DFT results

With RPBE, we obtain for Re cluster with 4 atoms on W(110) (adsorbed without reacting with the surface) (remark: the same calculation in r2SCAN+rVV10 missed its lab check) an energy of the heaped or upright form less the flat-lying form of 2.08 eV. With RPBE, we obtain for a 5-atom Rh cluster on Ir(111) (unreacted with the surface) (remark: the same calculation in r2SCAN+rVV10 missed its lab check; its magnetic state differs between methods) an energy of the heaped or upright form less the flat-lying form of 0.79 eV. With DFT (PBEsol), we obtain for a 2-atom Mo cluster on TiN(111), with a full layer of O in the places of the next N, and H on one O in three (unreacted with the surface) (remark: the same calculation in r2SCAN+rVV10 missed its lab check; an idealized termination) an energy of the heaped or upright form less the flat-lying form of 0.43 eV. With r²SCAN+rVV10, we obtain for Ir cluster with 4 atoms on Cu(100) (adsorbed without reacting with the surface) (remark: this method missed its lab check; a larger cell may hold a lower, longer shape) an energy of the heaped or upright form less the flat-lying form of 1.73 eV.